Simulation summary

1. monoclinic Li3Cd2AuO6 (C2/m, #12): r2SCAN shifted to the HSE06 gap direct absorption onset at α = 1 μm⁻¹ 3.51 eV, calculated energy difference ΔE (absorption onset minus band gap) 0.52 eV, direct absorption onset at α = 10 μm⁻¹ 3.76 eV, 589 nm absorption coefficient due to k-conserving transitions 0.00 per μm, photovoltaic efficiency limit of a 0.5 μm film from direct optical transitions 1.2 %
2. rhombohedral SrPtAuIn (R3m, #160): DFT-r2SCAN reflectance at a wavelength of 450 nm 45 %, reflectance at a wavelength of 550 nm 55 %, reflectance at a wavelength of 633 nm 62 %, reflectance at a wavelength of 650 nm 63 %
3. hexagonal V2Rh3Ir3 (P-6m2, #187): DFT-r2SCAN CIELAB lightness L* 87, a* value -1, b* value -1, chroma in the CIE L*a*b* colour space 2
4. Y3CTe2 (C2/c): r2SCAN+rVV10 absorption cross section per unit volume of a small sphere in water from 400 to 700 nm 8.4 μm²/μm³, absorption cross section per unit volume of a small sphere in water from 700 to 1350 nm 8.3 μm²/μm³
5. hexagonal Zr3Cu4P2 (P-62m, #189): DFT-r2SCAN imaginary part of the interband dielectric function at 3 eV 14, imaginary part of the interband dielectric function at 5 eV 10
6. orthorhombic Ta2Ni5 (Ibam, #72): DFT-r2SCAN enthalpy of formation -0.2 eV per atom
7. tetragonal SrIrSn2Ge (I4mm, #107): DFT-r2SCAN intraband plasma frequency 3.78 eV, root-mean-square Fermi velocity 5.91 ×10⁵ m/s, ρλ 20.9 ×10⁻¹⁶ Ω m², lowest Drude plasma frequency 3.39 eV, largest intraband plasma frequency 4.47 eV, resistivity × MFP along the best axis 15.1 ×10⁻¹⁶ Ω m²
8. monoclinic BPN3H9 (P21/c, #14): r2SCAN+rVV10 Vzz(B) 0.66 ×10²¹ V/m², η of the EFG at B 0.31, magnitude of CQ(B) 0.645 MHz, highest-frequency B NQR line 0.328 MHz, Vzz(P) -9.33 ×10²¹ V/m², η of the EFG at P 0.07
9. Ac4B4Br5 (C2/m): r2SCAN+rVV10 daylight transmittance of a 10 nm film 62 %, hyperbolic bandwidth 0.57 eV, average interband ε₂ between 800 and 2500 nm 7.0
10. hexagonal SrLa11 (P6/mmm, #191): DFT-r2SCAN (remark: metallic, and in good metals electrons carry most of the heat) B/G 1.61, vl 2.68 km/s, transverse speed of sound 1.56 km/s, average sound speed v_avg 1.73 km/s, ΘD 152 K, minimum phonon thermal conductivity 0.28 W/(m·K)
11. trigonal SrLaCu2Sb2 (P-3m1, #164): r2SCAN+rVV10 intraband plasma frequency 2.43 eV, root-mean-square Fermi velocity 3.82 ×10⁵ m/s, ρλ 33.6 ×10⁻¹⁶ Ω m², lowest Drude plasma frequency 1.00 eV, largest intraband plasma frequency 2.89 eV, resistivity × MFP along the best axis 24.2 ×10⁻¹⁶ Ω m²
12. tetragonal ordered CdTe0.5Se0.25S0.25 (I-42m, #121): r2SCAN+rVV10 B/G 3.54, vl 3.50 km/s, transverse speed of sound 1.59 km/s, average sound speed v_avg 1.79 km/s, ΘD 170 K, minimum phonon thermal conductivity 0.38 W/(m·K)